Simulation summary

At the r2SCAN level, dilute-limit Sb incorporation in β1-Cu3Al shows an E_sol(Sb_Al) of 0.96 eV, a solution energy of Sb on the Al site at saturation of 0.96 eV, a volume change per Sb atom substituting for Al of 9.2 Å3 and a solute–vacancy binding energy of Sb substituting for Al of 0.30 eV.